Calculated properties

Formula; Symmetry; System; Method; Remark; E_surf [J/m^2]
orthorhombic Zn2HgSSe2; Imm2; (010) surface plane, thickness t = 4.0 Å; r2SCAN+D3(BJ)-ATM+SOC; doubtful: it includes the strain energy of another functional's geometry; 0.4